a free-standing (001) slab of antipolar orthorhombic (Pbca) HfO₂ with 6 cation layers (indexing cell 10.0 × 5.2 × 5.0 Å, biaxial strain: -3%, adsorbates: none) was studied in PBEsol on r2SCAN+rVV10 geometries (remark: not checked against measurements), where its surface energy (mean of both faces, relative to the equally strained crystal) equals 1.85 J/m², its total energy referenced to the zero-strain bulk monoclinic phase (space group P21/c) equals 610.5 meV per cation, its bulk energy change from the unstrained monoclinic (P21/c) phase to the parent crystal at the slab's strain equals 138.6 meV per cation and its abs. face-to-face vacuum-level offset equals 0.00 eV.
a free-standing (-111) film of 5 cation layers cut from monoclinic (P21/c) ZrO2 (with 5 H2O taken up on each face per 44 Å² cell) was studied in one-shot HSE06 on r2SCAN+rVV10 orbitals and geometries (remark: the same calculation in r2SCAN+rVV10 missed its lab check), where its surface energy (mean of both faces, relative to the crystal and free H2O at 0 K) equals -0.53 J/m² and its adsorption energy per H₂O relative to the bare film (negative if favorable) equals -0.871 eV.